{"formula": "Rb2LiCrI6", "case": "thin (10-10)-oriented layer, roughly 14 angstroms thick, using the ordered phase's crystallographic axes", "xc": "HSE03", "calculated Eg [eV]": 1.86}
{"formula": "Hg3STe2", "sg": "Cmc21", "xc": "HSE03", "calculated Eg [eV]": 0.00}
{"formula": "SrCaAg", "sg": "C2/m", "case": "(001) surface, 14.5 Å film", "xc": "HSE06", "calculated Eg [eV]": 0.00}
{"formula": "Y2CoIn", "sg": "Cmcm", "xc": "PBEsol", "calculated Eg [eV]": 0.00}